Crystal; System; Functional; Remark; q (E_VBM ≤ E_F ≤ E_CBM, Si0.75Ge0.25) [e]
Si dangling bond (backed by three Si) with added CH3 near the interface of SiO2 on Si0.75Ge0.25(001) strained to Si; distance from interface 2 into the Si0.75Ge0.25: 0.8 Å; HISS; "one site in one model; shallow levels aren't counted; a lower structure may be missing; its depth differs with its charge"; 0.00